## wurtzite AlN doped with 33.3% Y on the cation sites, zero stress, single Al32Y16N48 SQS, lowest-energy unconstrained switching path found, 48 f.u. reversed
HSE06 on r2SCAN+rVV10 geometries results
remark: not checked against measurements
energy barrier to polarisation reversal, ΔE_b: 22.8 meV per formula unit

## Lu,Ta-codoped polar orthorhombic ZrO2 (Pca2₁) with 3.12% Lu and 3.12% Ta on the cation sites, zero stress, single Zr30LuTaO64 SQS, lowest-energy unconstrained switching path found, 32 f.u. reversed
HSE06 on r2SCAN+rVV10 geometries results
remark: not checked against measurements
energy barrier to polarisation reversal, ΔE_b: 35.2 meV per formula unit